Q: What does r²SCAN give for an O atom (bonded to 3 In and 1 Ga; to 2 In and 1 Ga without the defect; 2.43 Å from the defect) at an O vacancy (charge +2; the missing O was bonded to 1 Ga and 3 Zn; nearest metals Ga at 1.8 Å, Zn at 2.0 Å, Zn at 2.3 Å, Zn at 2.5 Å and Ga at 2.9 Å) in amorphous oxide with a metal composition of In:Ga:Zn = 1:1:4 (remark: not checked against measurements; a learned potential made the glass; without the cell's charged background, about 0.2 eV higher per unit of positive charge; with the core hole its sign may differ)?
A: The O 1s binding energy shift in the initial-state approximation, relative to the O mean in the pristine film is 0.22 eV and the initial-state O 1s core-level shift (CLS) from the same atom's binding energy in the pristine structure is 0.63 eV.